DFT results

compound & case & theory & remark & common logarithm of an upper bound to k in s⁻¹ at 300 °C, N$_{2}$ bath gas at 100 Pa \\
\hline
gas-phase reaction Ru(PhEt)(chd) → Ru(chd) + PhEt & PhEt: ethylbenzene, chd: 1,3-cyclohexadiene & a collision-limit estimate on ωB97M(2)//PBE0-D3(BJ) with Lindemann falloff & not checked against measurements; far from the other functionals & -12.7 \\
gas-phase reaction AlBr2Cl → AlBrCl + Br & - & a collision-limit estimate on PBE0-D3(BJ) with Lindemann falloff & not checked against measurements & -22.6 \\
gas-phase reaction SiBr2I2 → SiBrI2 + Br & - & a collision-limit estimate on ωB97M-V//PBE0-D3(BJ) with Lindemann falloff & not checked against measurements & -15.4 \\
the gas-phase reaction chd → cyclo[CH2CHCHCHCHCH] + H & chd: 1,3-cyclohexadiene & a collision-limit estimate on r2SCAN-D4//PBE0-D3(BJ) with Lindemann falloff & not checked against measurements & -9.3 \\